First-principles data

Zr3S2Se4 (space group #164) by optB88-vdW => volume 24.8 Å^3/atom